Compound & Symmetry & System & Method & Remark & Computed E$_{g}$ [eV] \\
\hline
Ag$_{2}$RuFeO$_{8}$ & I$\bar{4}$ & - & hybrid DFT (HSE06) & doubtful & 0.4 \\
KNCO & R3m & - & HLE17 & - & 5.9 \\
Ti4In3 & - & (0001) film, about 12 Å thick ({0001} on the underlying hexagonal axes) & hybrid DFT (HSE06) & - & 0.0 \\
(10$\bar{1}$1) Zn$_{2}$Ir$_{3}$ surface & R$\bar{3}$m & 9.4 Å film & DFT (LDA) & - & 0.0 \\
TiCsTeSe & Cc & - & r2SCAN+rVV10 & - & 0.9 \\
IrFeTi$_{2}$ & P4/mmm & - & DFT (r2SCAN) & - & 0.0 \\
(11$\bar{2}$0) BiSrBaAt surface & R3m & 10.0 Å film & hybrid DFT (HSE06) & - & 1.2 \\
(100) Zn$_{4}$CuIr$_{3}$ surface & I4/mmm & 10.5 Å film & rev-vdW-DF2 & - & 0.0 \\
(11$\bar{2}$0) VZnLa$_{2}$O$_{6}$ surface & R$\bar{3}$ & 11.1 Å film & hybrid DFT (HSE06) & - & 2.4 \\
CoPtCu3 & Cm & - & hybrid DFT (HSE06) & - & 0.0 \\
Cu$_{6}$La$_{2}$Sr & - & (10$\bar{1}$0)-oriented film, about 13 Å thick ({11-20} on the underlying hexagonal axes), with Li for the outermost Cu & HISS & - & 0.0 \\
Ru$_{2}$PbO$_{6}$ & P$\bar{3}$1m & - & hybrid DFT (HSE06) & - & 0.0 \\